DFT results

Task: estimate the r2SCAN result for Al2O3 (alumina) (No. 167) (corundum-type, under uniaxial compressive stress along [10-10]) (remark: past the first instability in r2SCAN).
Answer: d_min(Al–O) at peak stress (neighbor pairs of the unstrained lattice) 1.77 Å and maximum Al–O bond length at peak stress (bonds as defined in the unstrained crystal) 2.04 Å

Task: estimate the ωB97X-D3(BJ) result for gaseous Al(OiPr)3⁺ (doublet, cation of: triisopropoxoaluminium).
Answer: smallest aluminum–oxygen internuclear separation (central atom to ligand) 1.640 Å, longest Al(center)–O(ligand) distance 1.838 Å, O-Al-O bond angle (min.) 106 ° and ∠(O–Al–O)_max 140 °